DFT results

O_i near the a-SiO2/a-InGaZnO4 interface, 3.7 Å into the amorphous InGaZnO4 from interface 1, bonded to 1 O at charge +2, bonded to 2 Ga + 1 In at charge -2 by TASK (remark: one site in one model; a metastable level in HSE06; the glass itself may hold the carrier; includes a wider rearrangement of the stack; the defect moves or rebonds away from this site; its depth differs with its charge; the same calculation in HSE06 missed its lab check) -> transition level above valence band of amorphous InGaZnO4 (+1/0) 0.13 eV